Calculated properties

rhombohedral Sc₆VO₁₂ (R-3, rhombohedral)
functional: DFT-r2SCAN
theoretical band gap: 0.0 eV

rhombohedral scandium(III) sulfide (Sc₂S₃) (R-3, rhombohedral)
functional: r2SCAN+rVV10
shear modulus: 31 GPa
Young's modulus: 82 GPa

monoclinic rubidium fluorosulfite (RbSO₂F) (P2₁/m, monoclinic)
functional: r2SCAN+rVV10
magnetic moment: 0.0 μB/atom

orthorhombic Ba₄Ti₃O₁₀ (Fmm2, orthorhombic)
functional: DFT-r2SCAN
volume: 14 Å³/atom